DFT results

Calculations on Mn incorporated on the B sublattice (Mn<sub>B</sub>) in cubic boron nitride (charge 0, spin 2, about D2d symmetry, nucleus: B with 4 N at 1.56 Å, 3.62 Å from the atom with the most spin, mean of 6 alike) with HSE06 (remark: the ground state is unsure) yield a ¹¹B nuclear quadrupole coupling eQV_zz/h of -0.04 MHz and a spin density integrated over the atom's Voronoi cell of 0.000 electrons.